First-principles data

r2SCAN predicts that the europium rhenium sulfide Eu<sub>2</sub>Re<sub>6</sub>S<sub>11</sub> (space group R-3c) has an average Eu Bader charge of 1.56 e, an average Re Bader charge of 0.98 e and an average S Bader charge of -0.82 e.
r2SCAN predicts that Ni2HoGe2 (space group I4/mmm, no. 139) has an average Ho Bader charge of 1.66 e, an average Ni Bader charge of -0.35 e and an average Ge Bader charge of -0.48 e.
r2SCAN shifted to the HSE06 gap predicts that LiZnPO4·H2O (space group Pca21) has a refractive index in the long-wavelength limit of 1.56, an ion-clamped dielectric constant of 2.45, an optical constant n at 589 nm of 1.58, a birefringence Δn at long wavelengths of 0.003, an optical birefringence at 589 nm of 0.003 and a V<sub>d</sub> of 76.
r2SCAN predicts that the scandium rhodium palladium boride ScRh<sub>2</sub>PdB (space group P4/mmm) has a product of resistivity and electron mean free path along the least favourable axis of 268 ×10⁻¹⁶ Ω m².
r2SCAN gives the calcium rhodium platinum antimonide Ca<sub>2</sub>Rh<sub>4</sub>PtSb<sub>3</sub> (space group P-4m2) a product of resistivity and electron mean free path along the least favourable axis of 27.6 ×10⁻¹⁶ Ω m².
r2SCAN gives intermetallic Sc<sub>3</sub>Pt<sub>4</sub>In<sub>4</sub> (space group Immm) a CIE L* of 80, a CIE a* of 0.00, a CIELAB b* of 9 and a chroma C* of 9.
r2SCAN+rVV10 predicts that Na3Tb2ScTe6 (space group C2/m) has an average Na Bader charge of 0.85 e, an average Tb Bader charge of 1.78 e, an average Sc Bader charge of 1.73 e and an average Te Bader charge of -1.31 e.
r2SCAN+rVV10 shifted to the HSE06 gap predicts that In<sub>5</sub>As<sub>3</sub>Se<sub>3</sub> (space group Pmm2) has a refractive index in the long-wavelength limit of 2.93, an ion-clamped dielectric constant of 8.60, an optical constant n at 589 nm of 3.25, a birefringence Δn at long wavelengths of 0.020, an optical birefringence at 589 nm of 0.130 and an optical absorption edge at 1 μm⁻¹ (direct transitions only) of 1.27 eV.